[PBEsol] Sc4Ru3Fe in I4/mmm: E_f = -0.38 eV atom⁻¹
[MACE-MPA-0 (machine-learned potential)] FeTa3Zr2 in No. 166: E_f = -0.04 eV atom⁻¹
[PET-OMat-S (machine-learned potential)] CaNiPd3Ga6 in P-6m2: E_f = -0.56 eV atom⁻¹
[r2SCAN] Ga6Co5 in No. 71: E_f = -0.21 eV atom⁻¹
[r2SCAN] Sr2HfZrO6 in P4/m: E_f = -3.68 eV atom⁻¹
[MACE-MPA-0 (machine-learned potential)] Sc5SiSeS4 in No. 12: E_f = -1.66 eV atom⁻¹
[N12] Cs2PbCl6 in P-3m1: E_f = -1.29 eV atom⁻¹
[PET-OMAD-S (machine-learned potential)] Pd2Ti4SiGe3 in No. 38: E_f = -0.74 eV atom⁻¹